Relaxed structures from a DFT study of a vacancy of Cd next to a vacancy of Cd in CdTe (F-43m)

They can include metastable forms and reference structures, such as a clean host or a free molecule. Learned potentials proposed many of the starting structures, and made any amorphous part.

A periodic cell (Cd126Te128, charge -3, net moment 1 μB), relaxed in HSE06:
254
Lattice="-13.1276 13.1276 13.1276 13.1276 -13.1276 13.1276 13.1276 13.1276 -13.1276" pbc="T T T"
Te 14.767 11.473 -11.474
Te 11.486 14.765 -11.485
Cd 13.139 9.815 -9.816
Cd 9.841 13.114 -9.843
Te 8.208 8.199 -8.199
Te 14.749 8.162 -8.162
Te 11.484 11.475 -8.197
Cd 16.411 9.825 -6.57
Cd 13.132 13.115 -6.559
Cd 9.839 16.407 -6.568
Cd 6.601 6.533 -6.534
Cd 9.874 9.8 -6.534
Cd 13.213 6.431 -6.431
Te 8.242 4.913 -4.914
Te 21.321 4.92 -4.921
Te 11.488 8.153 -4.904
Te 18.039 8.189 -4.915
Te 8.208 11.478 -4.931
Te 14.765 11.47 -4.919
Te 14.637 4.73 -4.73
Cd 16.321 6.48 -3.377
Cd 6.639 3.26 -3.261
Cd 19.649 3.278 -3.279
Cd 3.299 6.557 -3.281
Cd 6.578 9.825 -3.28
Cd 13.129 9.789 -3.278
Cd 9.847 13.113 -3.28
Cd 6.56 16.409 -3.286
Cd 9.939 6.447 -3.161
Te 11.625 4.756 -1.758
Te 8.217 8.187 -1.65
Te 1.644 1.641 -1.641
Te 8.269 1.641 -1.641
Te 14.587 1.637 -1.638
Te 21.322 1.641 -1.641
Te 4.937 4.916 -1.648
Te 18.015 4.917 -1.647
Te 1.643 8.206 -1.645
Te 14.764 8.163 -1.639
Te 4.926 11.483 -1.647
Te 11.488 11.472 -1.644
Te 1.64 14.768 -1.641
Te 8.206 14.768 -1.641
Te 4.926 18.053 -1.636
Te 1.643 21.331 -1.637
Cd 16.33 3.2 -0.081
Cd 13.032 6.452 -0.08
Cd 0.008 -0.006 0.006
Cd 6.639 0.021 -0.022
Cd 19.65 0.003 -0.003
Cd 3.305 3.281 -0.001
Cd 10.012 3.287 0.006
Cd 22.964 3.277 -0.005
Cd 6.589 6.55 0.006
Cd 19.658 6.538 -0.017
Cd 0.002 6.566 0
Cd 3.282 9.849 0.006
Cd 9.845 9.819 0.003
Cd 16.387 9.81 -0.026
Cd -0.005 13.131 0.011
Cd 6.56 13.128 0.004
Cd 13.122 13.116 -0.005
Cd 3.278 16.415 0.009
Cd 0.004 19.686 0.012
Te 14.639 -1.448 1.447
Te 11.624 1.523 1.475
Te 8.242 -1.632 1.632
Te 21.321 -1.639 1.639
Te 4.937 1.633 1.634
Te 18.016 1.635 1.635
Te 1.645 4.922 1.64
Te 8.225 4.902 1.62
Te 14.75 4.899 1.618
Te 21.326 4.92 1.638
Te -1.639 8.207 1.644
Te 4.925 8.202 1.639
Te 11.494 8.185 1.63
Te 18.043 8.197 1.639
Te 1.643 11.491 1.648
Te 8.204 11.484 1.641
Te 14.771 11.479 1.636
Te 4.92 14.768 1.647
Te -1.639 14.771 1.655
Te 1.637 18.046 1.657
Te -1.644 21.324 1.652
Cd 13.212 -3.148 3.148
Cd 16.322 -0.094 3.199
Cd 9.938 0.121 3.166
Cd 13.032 3.201 3.17
Cd 16.373 6.522 3.24
Cd 6.6 -3.252 3.252
Cd 19.684 -3.292 3.291
Cd 3.299 0.001 3.275
Cd 0.002 3.282 3.284
Cd 6.589 3.288 3.268
Cd 19.659 3.265 3.256
Cd 9.839 6.547 3.265
Cd 3.281 6.572 3.29
Cd 13.119 9.825 3.266
Cd -0.008 9.862 3.302
Cd 6.555 9.85 3.291
Cd -3.282 13.124 3.308
Cd 9.839 13.13 3.285
Cd 3.259 13.153 3.317
Cd 0.002 16.405 3.338
Cd 6.557 16.421 3.292
Cd -3.254 19.661 3.327
Cd 3.283 19.697 3.302
Te 8.208 -4.917 4.917
Te 14.748 -4.879 4.879
Te 4.925 -1.65 4.92
Te 11.488 -1.622 4.872
Te 18.039 -1.633 4.907
Te 1.643 1.636 4.924
Te 8.216 1.632 4.905
Te 14.764 1.642 4.881
Te 21.325 1.642 4.915
Te -1.639 4.926 4.925
Te 4.925 4.921 4.92
Te 11.494 4.912 4.904
Te 18.043 4.921 4.915
Te -4.924 8.205 4.924
Te 1.643 8.212 4.931
Te 8.204 8.203 4.922
Te 14.771 8.196 4.915
Te -1.634 11.497 4.942
Te 4.915 11.488 4.93
Te 11.489 11.483 4.92
Te -4.911 14.777 4.94
Te 8.197 14.767 4.931
Te 4.911 18.042 4.938
Te 1.636 14.766 4.964
Te -1.639 18.031 4.974
Cd 13.139 -6.533 6.533
Cd 9.874 -3.253 6.518
Cd 16.411 -3.288 6.543
Cd 6.578 0.002 6.544
Cd 13.129 0.003 6.507
Cd 9.845 3.285 6.537
Cd 16.387 3.255 6.528
Cd 13.119 6.547 6.543
Cd 6.556 -6.554 6.554
Cd 19.684 -0.012 6.554
Cd 3.282 3.288 6.567
Cd -0.008 6.584 6.58
Cd 6.555 6.573 6.568
Cd 19.682 6.559 6.554
Cd 9.838 9.847 6.565
Cd 16.409 9.837 6.555
Cd -3.289 9.862 6.58
Cd 3.245 9.887 6.605
Cd -6.539 13.121 6.577
Cd 6.531 13.144 6.589
Cd 3.194 16.504 6.647
Cd -0.095 13.207 6.675
Cd -3.189 16.288 6.68
Te 14.766 -8.191 8.191
Te 11.484 -4.915 8.193
Te 18.053 -4.926 8.195
Te 8.209 -1.649 8.196
Te 14.765 -1.637 8.189
Te -1.641 1.639 8.205
Te 4.926 1.635 8.201
Te 11.488 1.637 8.19
Te 18.048 1.641 8.198
Te -4.923 4.925 8.204
Te 1.643 4.929 8.21
Te 8.204 4.922 8.202
Te 14.771 4.917 8.198
Te -8.202 8.207 8.206
Te -1.634 8.223 8.215
Te 4.915 8.212 8.206
Te 11.489 8.202 8.201
Te -4.903 11.507 8.225
Te 1.622 11.509 8.228
Te 8.199 11.489 8.207
Te -8.19 14.775 8.211
Te 4.887 14.774 8.21
Te -1.503 14.885 8.371
Cd 13.136 -9.84 9.839
Cd 9.841 -6.561 9.832
Cd 6.557 -3.292 9.833
Cd 13.132 -3.277 9.833
Cd 3.278 -0.01 9.84
Cd 9.847 0.002 9.831
Cd 16.406 -0.006 9.836
Cd -0.005 3.292 9.85
Cd 6.56 3.285 9.846
Cd 13.122 3.277 9.835
Cd -3.282 6.59 9.842
Cd 9.839 6.567 9.848
Cd 16.41 6.56 9.839
Cd 13.129 9.843 9.845
Cd -6.539 9.859 9.839
Cd -9.823 13.128 9.846
Cd -3.116 13.122 9.84
Cd 9.836 13.132 9.85
Cd 3.259 6.599 9.872
Cd 6.531 9.871 9.862
Cd -0.096 9.957 9.926
Cd 3.202 13.208 9.927
Te 11.486 -8.203 11.483
Te 8.197 -4.931 11.488
Te 4.92 -1.648 11.487
Te 11.486 -1.641 11.485
Te 1.64 1.641 11.487
Te 8.206 1.641 11.486
Te -1.639 4.937 11.489
Te 4.92 4.929 11.486
Te 11.486 4.922 11.488
Te -4.912 8.222 11.495
Te 1.636 8.246 11.485
Te 8.198 8.212 11.485
Te -8.19 11.493 11.494
Te 4.888 11.492 11.492
Te 11.486 11.484 11.49
Te -1.504 11.652 11.604
Cd -3.19 9.961 13.006
Cd 9.839 -3.286 13.125
Cd 6.56 -0.004 13.127
Cd -3.281 3.296 13.125
Cd 3.278 3.291 13.133
Cd 9.847 3.28 13.142
Cd -6.55 6.583 13.125
Cd 0.002 6.62 13.123
Cd 6.557 6.573 13.139
Cd 9.841 9.842 13.141
Cd -9.829 9.852 13.126
Cd 3.195 9.928 13.222
Te -1.639 8.255 14.749
Te 8.204 -1.641 14.771
Te -1.642 1.642 14.768
Te 4.926 1.646 14.772
Te -4.919 4.931 14.776
Te 1.637 4.938 14.764
Te 8.208 4.93 14.776
Te -8.202 8.207 14.777
Te 4.911 8.22 14.76
Cd 9.838 -6.566 16.408
Cd 6.555 -3.292 16.404
Cd 3.283 -0.006 16.406
Cd 0.004 3.294 16.404
Cd 6.578 3.279 16.429
Cd -3.254 6.609 16.38
Cd 3.283 6.584 16.415
Te 1.643 1.645 18.049
Te -1.644 4.934 18.042
Te 4.925 -1.64 18.052
Te 4.925 4.932 18.053
Cd 0.002 -0.001 19.689
Cd -3.287 3.295 19.688
Cd 3.299 3.28 19.698
Te 1.645 -1.64 21.333
Te -1.642 1.644 21.33

A periodic cell (Cd126Te128, charge -2), relaxed in DD-r2SCAN (13.3% exact exchange):
254
Lattice="-13.0835 13.0835 13.0835 13.0835 -13.0835 13.0835 13.0835 13.0835 -13.0835" pbc="T T T"
Cd 9.949 13.074 -9.799
Te 14.547 8.373 -8.373
Te 11.59 11.32 -8.375
Te 8.204 8.182 -8.181
Cd 13.156 6.672 -6.671
Cd 9.91 9.933 -6.674
Cd 12.981 12.984 -6.668
Cd 6.582 6.562 -6.562
Cd 16.235 9.72 -6.643
Cd 9.795 16.324 -6.559
Cd 19.603 6.544 -6.543
Cd 6.555 13.087 -6.546
Te 14.696 4.957 -4.957
Te 11.434 8.195 -4.959
Te 14.705 11.453 -4.953
Te 8.171 4.899 -4.899
Te 21.252 4.906 -4.906
Te 4.902 8.143 -4.89
Te 8.189 11.431 -4.932
Te 4.904 14.719 -4.899
Te 11.457 14.696 -4.942
Te 8.176 17.981 -4.91
Te 4.907 21.248 -4.908
Cd 6.54 3.267 -3.267
Cd 13.103 3.307 -3.307
Cd 19.614 3.261 -3.261
Cd 9.836 6.57 -3.312
Cd 16.342 6.558 -3.307
Cd 6.563 9.808 -3.293
Cd 13.07 9.821 -3.334
Cd 3.271 13.092 -3.256
Cd 9.807 13.086 -3.306
Cd 6.526 16.372 -3.26
Cd 3.282 6.534 -3.216
Cd 3.232 19.683 -3.215
Te 8.225 1.651 -1.652
Te 14.714 1.65 -1.651
Te 11.464 4.928 -1.653
Te 17.967 4.92 -1.651
Te 14.712 8.199 -1.659
Te 11.434 11.442 -1.651
Te 21.233 1.634 -1.634
Te 4.844 4.816 -1.596
Te 8.159 8.146 -1.638
Te 4.918 11.44 -1.643
Te 1.634 14.725 -1.621
Te 8.174 14.721 -1.644
Te 4.891 18.01 -1.627
Te 1.608 21.316 -1.606
Te 1.706 1.008 -1.007
Cd 6.637 -0.007 0.007
Cd 13.1 0.004 -0.004
Cd 19.658 -0.033 0.033
Cd 9.849 3.288 -0.008
Cd 16.358 3.271 0.002
Cd 0.052 6.504 0.023
Cd 6.51 6.5 -0.013
Cd 19.6 6.539 0.002
Cd 13.098 6.56 -0.014
Cd 3.279 9.817 -0.002
Cd 9.8 9.803 -0.02
Cd 16.341 9.821 -0.012
Cd 6.543 13.088 -0.003
Cd 13.059 13.081 -0.015
Cd 3.241 16.395 0.025
Cd 9.783 16.371 0
Cd 6.464 19.695 0.027
Cd 3.316 3.096 0.108
Cd -0.102 19.752 0.101
Cd 22.878 3.117 0.161
Te 1.632 -0.965 0.965
Te 24.617 1.482 1.516
Te 14.723 -1.64 1.64
Te 21.298 -1.638 1.638
Te 11.463 1.638 1.64
Te 17.982 1.63 1.634
Te 1.635 4.821 1.639
Te 8.225 4.941 1.627
Te 14.719 4.919 1.637
Te 21.23 4.909 1.635
Te 4.896 8.156 1.629
Te 11.466 8.202 1.631
Te 1.628 11.449 1.621
Te 8.175 11.442 1.634
Te 4.897 14.724 1.622
Te 11.427 14.723 1.633
Te 1.622 18.036 1.631
Te 4.798 21.336 1.62
Te 8.225 -1.663 1.663
Te 5.124 1.665 1.706
Te -1.493 21.459 1.764
Cd 3.255 0.068 3.105
Cd -0.14 3.156 3.2
Cd 3.252 6.491 3.242
Cd 6.479 -3.252 3.253
Cd 13.095 -3.278 3.278
Cd 19.683 -3.258 3.258
Cd 9.839 -0.003 3.287
Cd 16.367 -0.005 3.285
Cd 13.092 3.281 3.281
Cd 19.626 3.251 3.285
Cd 9.843 6.575 3.279
Cd 16.346 6.556 3.286
Cd 0.003 9.795 3.251
Cd 6.533 9.801 3.264
Cd 13.087 9.832 3.289
Cd 3.258 13.096 3.263
Cd 9.812 13.074 3.282
Cd -0.014 16.418 3.263
Cd 6.512 16.381 3.259
Cd 6.663 3.344 3.355
Cd 3.151 19.727 3.364
Te 4.798 -1.62 4.832
Te 8.145 -4.891 4.892
Te 14.728 -4.92 4.92
Te 17.994 -1.651 4.913
Te 11.465 -1.649 4.928
Te 1.608 1.606 4.851
Te 14.722 1.639 4.918
Te 21.264 1.609 4.886
Te -1.644 4.887 4.9
Te 4.908 4.908 4.919
Te 11.455 4.915 4.919
Te 17.977 4.902 4.907
Te 1.636 8.154 4.887
Te 8.175 8.181 4.909
Te 14.719 8.196 4.929
Te 4.891 11.444 4.89
Te -1.618 11.453 4.882
Te 11.45 11.458 4.936
Te -4.924 14.721 4.938
Te 1.628 14.742 4.885
Te 8.142 14.716 4.884
Te -1.649 18.042 4.888
Te 4.883 18.026 4.879
Te 8.222 1.62 4.952
Cd 13.08 -6.541 6.541
Cd 9.791 -3.28 6.538
Cd 6.464 -0.027 6.472
Cd 3.232 3.215 6.484
Cd -0.005 6.514 6.523
Cd 19.62 6.53 6.538
Cd -3.241 9.805 6.509
Cd 3.263 9.797 6.527
Cd 0.015 13.097 6.523
Cd 6.516 13.082 6.545
Cd 9.775 16.321 6.537
Cd -3.248 16.396 6.514
Cd 3.259 16.39 6.525
Cd 16.372 -3.277 6.557
Cd 13.094 0.003 6.558
Cd 9.838 3.277 6.58
Cd 16.347 3.284 6.567
Cd 6.537 6.545 6.554
Cd 13.078 6.56 6.57
Cd 9.803 9.81 6.571
Cd -6.574 13.096 6.584
Te 4.883 -4.879 8.142
Te 8.145 -1.623 8.143
Te -4.859 11.456 8.142
Te 14.723 -8.202 8.202
Te 11.429 -4.923 8.187
Te 14.724 -1.644 8.192
Te 4.892 1.627 8.157
Te 11.469 1.636 8.207
Te 1.638 4.882 8.156
Te 8.176 4.91 8.186
Te 14.721 4.928 8.202
Te -1.628 8.165 8.169
Te 4.894 8.177 8.181
Te 11.439 8.184 8.196
Te 1.636 11.446 8.165
Te 8.146 11.449 8.175
Te 11.364 14.622 8.178
Te -1.62 14.737 8.155
Te 4.883 14.734 8.163
Te 14.718 11.444 8.263
Te -8.239 14.68 8.268
Cd 12.653 -9.517 9.517
Cd -6.421 9.729 9.739
Cd 9.774 -6.537 9.846
Cd 6.511 -3.259 9.786
Cd 13.064 -3.269 9.812
Cd 3.241 -0.025 9.772
Cd 9.784 0 9.796
Cd -0.002 3.234 9.78
Cd 6.526 3.26 9.795
Cd 13.081 3.304 9.85
Cd -3.246 6.504 9.807
Cd 3.264 6.516 9.8
Cd 9.795 6.559 9.844
Cd 0.009 9.802 9.803
Cd 6.543 9.798 9.833
Cd -3.235 13.091 9.795
Cd 3.274 13.081 9.813
Cd 12.944 9.884 9.928
Cd 9.794 12.923 9.967
Cd -9.768 12.975 9.988
Te 4.897 -1.622 11.443
Te 11.427 -1.633 11.444
Te 1.634 1.621 11.443
Te 8.174 1.644 11.446
Te -1.614 4.877 11.447
Te 4.904 4.899 11.448
Te 1.639 8.165 11.445
Te -7.96 11.378 11.418
Te -1.62 11.443 11.445
Te 11.364 -8.178 11.545
Te 8.142 -4.884 11.452
Te 14.707 -4.904 11.454
Te 11.457 4.942 11.472
Te -4.862 8.131 11.464
Te 8.181 8.198 11.474
Te 4.898 11.45 11.454
Te 11.533 11.568 11.602
Cd -9.828 9.979 13.016
Cd 9.812 -3.282 13.093
Cd 6.543 0.003 13.079
Cd 13.059 0.015 13.086
Cd 3.271 3.256 13.075
Cd 9.807 3.306 13.082
Cd 0.01 6.525 13.08
Cd 6.556 6.546 13.081
Cd -3.245 9.797 13.087
Cd 3.284 9.798 13.089
Cd 9.95 9.799 13.093
Te 4.891 -4.891 14.724
Te 11.45 -4.936 14.71
Te 1.628 -1.621 14.718
Te 8.175 -1.635 14.726
Te 4.918 1.643 14.728
Te 11.433 1.651 14.725
Te -4.939 4.941 14.707
Te 1.641 4.892 14.728
Te 8.189 4.932 14.737
Te -1.618 8.156 14.732
Te 4.911 8.171 14.734
Cd 9.91 6.674 16.234
Cd 9.803 -6.571 16.357
Cd 6.533 -3.264 16.366
Cd 3.279 0.002 16.351
Cd 9.799 0.02 16.364
Cd -0.019 3.272 16.353
Cd 6.563 3.293 16.359
Cd -3.293 6.545 16.364
Cd 3.289 6.527 16.361
Te 8.174 -4.909 17.986
Te 4.896 -1.629 18.011
Te 1.623 1.63 17.987
Te -1.655 4.897 18.007
Te 4.902 4.89 18.024
Cd 3.282 3.216 19.633
Cd 3.252 -3.242 19.676
Cd 0.052 -0.023 19.664

A periodic cell (Cd126Te128, charge -3, net moment 1 μB), relaxed in DD-r2SCAN (13.3% exact exchange):
254
Lattice="-13.0835 13.0835 13.0835 13.0835 -13.0835 13.0835 13.0835 13.0835 -13.0835" pbc="T T T"
Te 14.715 11.432 -11.432
Te 11.447 14.716 -11.446
Cd 13.095 9.778 -9.778
Te 8.179 8.173 -8.173
Te 11.444 11.436 -8.169
Te 14.694 8.127 -8.127
Cd 6.577 6.513 -6.513
Cd 9.84 9.766 -6.512
Cd 16.353 9.789 -6.546
Cd 13.087 13.07 -6.536
Cd 9.806 16.353 -6.546
Cd 13.168 6.398 -6.398
Te 8.215 4.899 -4.899
Te 21.247 4.902 -4.902
Te 11.449 8.124 -4.887
Te 17.975 8.158 -4.895
Te 8.18 11.44 -4.916
Te 14.714 11.431 -4.901
Te 14.582 4.699 -4.699
Cd 16.264 6.454 -3.364
Cd 19.58 3.266 -3.266
Cd 3.287 6.535 -3.271
Cd 6.556 9.792 -3.271
Cd 13.085 9.754 -3.266
Cd 9.813 13.069 -3.27
Cd 6.538 16.355 -3.274
Cd 6.618 3.25 -3.25
Cd 9.908 6.422 -3.149
Te 11.593 4.733 -1.76
Te 1.637 1.635 -1.635
Te 8.242 1.635 -1.635
Te 14.513 1.633 -1.633
Te 21.25 1.635 -1.635
Te 4.92 4.899 -1.644
Te 17.951 4.898 -1.637
Te 14.714 8.135 -1.632
Te 1.638 8.179 -1.64
Te 8.19 8.158 -1.647
Te 4.91 11.444 -1.642
Te 11.45 11.433 -1.639
Te 1.635 14.719 -1.635
Te 8.179 14.719 -1.635
Te 4.91 17.993 -1.629
Te 1.638 21.259 -1.63
Cd 16.263 3.184 -0.086
Cd 12.987 6.427 -0.082
Cd 0.008 -0.007 0.007
Cd 6.618 0.021 -0.021
Cd 19.58 0.004 -0.004
Cd 3.294 3.269 -0.001
Cd 9.984 3.273 0.003
Cd 22.887 3.266 -0.004
Cd 0.002 6.544 0.001
Cd 6.569 6.526 0.005
Cd 19.59 6.514 -0.015
Cd 3.273 9.815 0.006
Cd 9.813 9.785 0.002
Cd 16.332 9.777 -0.025
Cd -0.005 13.088 0.011
Cd 6.538 13.083 0.003
Cd 13.078 13.072 -0.004
Cd 3.267 16.36 0.01
Cd 0.003 19.62 0.013
Te 14.583 -1.427 1.427
Te 11.593 1.511 1.463
Te 8.214 -1.628 1.628
Te 21.247 -1.632 1.632
Te 4.92 1.626 1.628
Te 17.951 1.633 1.627
Te 1.64 4.905 1.634
Te 8.201 4.882 1.611
Te 14.699 4.884 1.614
Te 21.256 4.905 1.634
Te -1.633 8.181 1.64
Te 4.911 8.173 1.632
Te 11.456 8.157 1.623
Te 17.983 8.171 1.636
Te 8.178 11.444 1.634
Te 14.722 11.442 1.631
Te 1.639 11.453 1.642
Te 4.904 14.718 1.642
Te -1.639 21.253 1.647
Te -1.634 14.723 1.65
Te 1.631 17.985 1.652
Cd 13.168 -3.126 3.126
Cd 6.577 -3.242 3.242
Cd 16.264 -0.093 3.183
Cd 9.907 0.122 3.152
Cd 12.987 3.188 3.157
Cd 19.59 3.256 3.244
Cd 16.319 6.5 3.23
Cd 19.616 -3.279 3.279
Cd 3.287 0 3.265
Cd 22.89 -0.013 3.274
Cd 0.002 3.271 3.274
Cd 6.569 3.275 3.255
Cd 3.271 6.549 3.279
Cd 9.807 6.522 3.252
Cd -0.007 9.83 3.293
Cd 6.534 9.815 3.279
Cd 13.076 9.791 3.254
Cd -3.271 13.082 3.299
Cd 3.249 13.109 3.307
Cd 9.805 13.085 3.275
Cd 0.002 16.35 3.33
Cd 6.533 16.365 3.283
Cd -3.243 19.596 3.318
Cd 3.27 19.63 3.294
Te 8.179 -4.903 4.903
Te 14.694 -4.856 4.856
Te 4.906 -1.648 4.905
Te 11.449 -1.616 4.854
Te 17.975 -1.624 4.888
Te 1.638 1.63 4.908
Te 8.189 1.624 4.888
Te 14.714 1.639 4.864
Te 21.252 1.638 4.897
Te -1.633 4.91 4.91
Te 4.91 4.902 4.902
Te 11.456 4.894 4.886
Te 17.983 4.907 4.9
Te -4.905 8.181 4.91
Te 1.639 8.184 4.914
Te 8.179 8.174 4.903
Te 14.723 8.17 4.899
Te 4.9 11.447 4.913
Te 11.451 11.444 4.903
Te -1.627 11.46 4.927
Te -4.894 14.73 4.926
Te 1.631 14.716 4.949
Te 8.169 14.716 4.916
Te 4.892 17.978 4.925
Te -1.635 17.971 4.959
Cd 6.532 -6.534 6.534
Cd 13.095 -6.507 6.507
Cd 16.353 -3.276 6.518
Cd 9.841 -3.242 6.495
Cd 6.556 0 6.522
Cd 13.085 0.004 6.483
Cd 19.617 -0.011 6.53
Cd 16.332 3.246 6.506
Cd 3.273 3.276 6.544
Cd 9.813 3.272 6.514
Cd 6.534 6.549 6.545
Cd 13.076 6.525 6.52
Cd 19.618 6.539 6.534
Cd 9.805 9.813 6.542
Cd 16.355 9.805 6.534
Cd -0.007 6.563 6.559
Cd -3.276 9.832 6.562
Cd 3.235 9.854 6.583
Cd -6.515 13.079 6.558
Cd 6.507 13.099 6.57
Cd 3.18 16.448 6.63
Cd -0.096 13.166 6.657
Cd -3.176 16.232 6.662
Te 14.715 -8.161 8.161
Te 11.444 -4.899 8.165
Te 17.99 -4.908 8.165
Te 8.18 -1.645 8.17
Te 14.714 -1.631 8.161
Te -1.636 1.634 8.178
Te 4.91 1.628 8.174
Te 11.45 1.631 8.163
Te 17.987 1.637 8.171
Te -4.906 4.91 8.179
Te 1.639 4.912 8.182
Te 8.178 4.905 8.174
Te 14.722 4.902 8.171
Te -8.173 8.182 8.181
Te -1.627 8.198 8.19
Te 4.9 8.183 8.177
Te 11.451 8.173 8.173
Te 8.172 11.45 8.179
Te -4.882 11.473 8.202
Te 1.616 11.47 8.2
Te -8.164 14.728 8.185
Te 4.867 14.721 8.186
Te -1.49 14.843 8.351
Cd 13.092 -9.805 9.806
Cd 9.806 -6.539 9.8
Cd 6.533 -3.283 9.802
Cd 13.087 -3.266 9.8
Cd 3.267 -0.01 9.807
Cd 9.813 0.001 9.798
Cd 16.351 -0.006 9.803
Cd -0.005 3.282 9.817
Cd 6.538 3.274 9.812
Cd 13.078 3.266 9.802
Cd 9.806 6.546 9.814
Cd 16.356 6.539 9.807
Cd -3.271 6.569 9.811
Cd 3.249 6.578 9.838
Cd -6.515 9.829 9.808
Cd 6.507 9.84 9.828
Cd 13.085 9.81 9.812
Cd -9.79 13.085 9.814
Cd -3.099 13.081 9.811
Cd 9.803 13.088 9.817
Cd -0.097 9.927 9.895
Cd 3.179 13.17 9.899
Te 11.447 -8.175 11.445
Te 4.904 -1.642 11.45
Te 11.447 -1.635 11.447
Te 1.635 1.635 11.448
Te 8.179 1.635 11.448
Te 4.904 4.912 11.447
Te 11.447 4.906 11.449
Te 1.631 8.219 11.445
Te 8.169 8.186 11.445
Te 8.169 -4.916 11.451
Te -1.634 4.921 11.452
Te -4.894 8.196 11.46
Te 11.447 11.446 11.451
Te -8.164 11.455 11.457
Te 4.868 11.456 11.45
Te -1.491 11.621 11.573
Cd -3.176 9.932 12.962
Cd 9.805 -3.275 13.082
Cd 6.538 -0.003 13.084
Cd -3.27 3.285 13.083
Cd 3.267 3.28 13.089
Cd 9.813 3.27 13.098
Cd -6.528 6.562 13.084
Cd 0.002 6.6 13.079
Cd 6.533 6.554 13.095
Cd -9.797 9.819 13.084
Cd 9.806 9.81 13.097
Cd 3.18 9.9 13.177
Te 8.178 -1.634 14.723
Te -1.637 1.636 14.719
Te 4.91 1.642 14.723
Te -4.903 4.914 14.729
Te 1.631 4.923 14.714
Te 8.18 4.916 14.727
Te -8.177 8.178 14.731
Te -1.635 8.23 14.7
Te 4.892 8.196 14.708
Cd 0.003 3.284 16.349
Cd -3.243 6.588 16.325
Cd 9.805 -6.542 16.355
Cd 6.534 -3.279 16.352
Cd 3.273 -0.005 16.352
Cd 6.556 3.271 16.375
Cd 3.27 6.565 16.359
Te 4.911 -1.632 17.995
Te 1.638 1.64 17.989
Te -1.639 4.918 17.982
Te 4.906 4.918 17.991
Cd 0.002 -0.001 19.623
Cd -3.277 3.284 19.623
Cd 3.287 3.271 19.632
Te 1.64 -1.634 21.262
Te -1.636 1.639 21.259
